Simulation summary

compound & system & theory & remark & lower end of the estimated range of log10 of the TiN(100) versus Si3N4 uptake-rate ratio at 150 °C & lower end of the estimated range of log10 of the TiN(100) versus Si3N4 uptake-rate ratio at 250 °C & lower end of the estimated range of log10 of the TiN(100) versus Si3N4 uptake-rate ratio at 350 °C & log10(r_TiN(100)/r_Si3N4) upper bound (150 °C) & log10(r_TiN(100)/r_Si3N4) upper bound (250 °C) & log10(r_TiN(100)/r_Si3N4) upper bound (350 °C) \\
\hline
bare TiN(100) versus amorphous Si3N4 with 4.3 NH2 and 4.3 NH per nm² & initial uptake of RuO4 after the inhibitor 1,2,4-triazole (100 Pa; a layer with a one-molecule gap in each cell wherever it stays), precursor at 10 Pa & transition-state theory on r2SCAN+rVV10 (no better than guessing on published processes) & this method missed its lab check on sticking probabilities; first steps on ideal surfaces, not a film's selectivity; one patch of a glass that a learned potential made; the limits are for a further step that takes 1 s or no time; the slab has a lower form; this approach missed its lab check on selectivity; uptake on TiN(100) may be too high & 7.5 & 6.9 & 6.4 & 10.4 & 9.2 & 8.4 \\